We ran PET-OMat-S (machine-learned potential) on Al3GaN2PSb (Amm2) and found that its energy of mixing ΔE_mix (reference states: Ga4N2PSb and Al4N2PSb, both in space group Amm2) is 0.540 meV per atom.